TaNb2Mo3 in P4/mmm, (101) surface, 12.1 Å film by r2SCAN -> avg. NN distance rNN 2.697 Å, vertical distance between the film's topmost and bottommost nuclei 10.84 Å, shortest interatomic contact 2.593 Å